First-principles data

## SiO₂(101) (α-cristobalite, 4.9 single silanols/nm²), band of the rock of CH3 bonded to Si (the highest in wavenumber of 3 such; 3 modes per cell) at the reacting site before the step O-SiMe3* + AlCl3 → O-AlCl2* + SiMe3Cl (earlier: SiMe3(NMe2) binds at O-H and loses NMe2 as HNMe2), computational cell 1.6 nm² in area
GGA-PBEsol results
remark: such values missed their lab check in r2SCAN+rVV10
intensity-weighted band centre (harmonic): 830 cm-1